oxygen vacancy in amorphous In–Sn–O (In:Sn = 9:1) (mean value over the sites) was studied in r²SCAN + transition-state theory (remark: a learned potential made the glass; not checked against measurements; leaves out hops that are too fast for the theory, which lowers the mean), where its base-10 logarithm of the transition-state-theory rate (per second) for the lowest-barrier vacancy hop, q = +2, 100 °C equals 5.0, its base-10 logarithm of the transition-state-theory rate (per second) for the lowest-barrier vacancy hop, q = +2, 250 °C equals 7.3 and its base-10 logarithm of the transition-state-theory rate (per second) for the lowest-barrier vacancy hop, q = +2, 400 °C equals 8.6.